According to r2SCAN+rVV10, CoPt2Ni2 (Imm2) (remark: doubtful: it includes the strain energy of another functional's geometry) has a formation energy of -0.1 eV atom⁻¹.
At the PBEsol level, ordered Zn0.5Cd0.5O (P4/mmm) (under 12 GPa) shows a computed electronic band gap of 0.0 eV.
At the PBEsol level, ordered Hf0.25Zr0.25Ti0.5O2 (C2/m) (-1% isotropic strain within the (100) plane) shows a harmonic mean of the directional hole effective masses of 2.180 mₑ, a total energy per atom referenced to zero strain of 2.313 meV atom⁻¹ and a mean in-plane normal stress in the tension-positive convention of -3.047 GPa.
According to r²SCAN, K4ZrCO6 (Imm2) has a volume per atom of 18 Å³/atom.